DFT results

We ran PBEsol on MnNbP (space group Pnma) (remark: the magnetic order is undecided) and found that its magnetic moment is 0.31 μB/atom.
We ran r2SCAN on TiBaP$_2$ (space group Pnma) and found that its magnetic moment is 0.00 μB/atom.
We ran PBEsol on PdCo$_4$S$_5$ (space group I$\bar{4}$) and found that its magnetic moment is 0.00 μB/atom.
We ran r2SCAN on ZrScMgN$_3$ (space group P3m1) and found that its magnetic moment is 0.00 μB/atom.
We ran r2SCAN on PbHfO4 (space group P2/c) and found that its magnetic moment is 0.00 μB/atom.
We ran r2SCAN on Fe$_2$Ti (space group I4/mmm) and found that its magnetic moment is 1.18 μB/atom.
When manganese(III) fluoride (space group Pnma) is calculated with r²SCAN+U+rVV10, the magnetic moment is 1.00 μB/atom.
We ran r2SCAN on VCuO$_3$ (space group R3c) and found that its magnetic moment is 0.00 μB/atom.
We ran r²SCAN+rVV10 on GaSbO3 (space group R-3) and found that its magnetic moment is 0.00 μB/atom.
We ran r²SCAN+rVV10 on In$_2$SbTe$_2$ (space group R$\bar{3}$m) and found that its magnetic moment is 0.00 μB/atom.
We ran r2SCAN on calcium sulfate (space group Cm) and found that its magnetic moment is 0.00 μB/atom.
When Ru$_2$CaSe$_5$ (space group P2$_1$) is calculated with r2SCAN, the magnetic moment is 0.00 μB/atom.
We ran r²SCAN+U on Ni$_3$CuLiO$_8$ (space group R$\bar{3}$m) and found that its magnetic moment is 0.00 μB/atom.
When copper(I) hexafluoroarsenate (space group R$\bar{3}$) is calculated with r2SCAN, the magnetic moment is 0.00 μB/atom.
When WTiMn$_2$O$_6$ (space group P1) is calculated with HSE06, the magnetic moment is 0.00 μB/atom.
We ran r2SCAN on Rb2Au3In (space group Pmma) and found that its magnetic moment is 0.00 μB/atom.
When magnesium sulfide (space group I4cm) is calculated with r2SCAN, the magnetic moment is 0.00 μB/atom.
We ran HSE06 on UPaLiO$_6$ (space group Pbcn) and found that its magnetic moment is 0.00 μB/atom.
When CrK$_3$H$_7$ (space group Fmm2) is calculated with r2SCAN, the magnetic moment is 0.00 μB/atom.
We ran r²SCAN+U+rVV10 on CoCu$_2$SbO$_5$ (space group P$\bar{1}$) (remark: the magnetic order is undecided) and found that its magnetic moment is 0.22 μB/atom.
We ran revTPSS on Co$_2$Fe (space group Immm) and found that its magnetic moment is 1.96 μB/atom.
We ran r2SCAN on Nb3N4 (space group Pbcn) and found that its magnetic moment is 0.00 μB/atom.
We ran r2SCAN on AgScC (space group Ama2) and found that its magnetic moment is 0.00 μB/atom.
We ran r2SCAN on Hf$_3$O$_4$ (space group Cmc2$_1$) (remark: the magnetic order is undecided) and found that its magnetic moment is 0.03 μB/atom.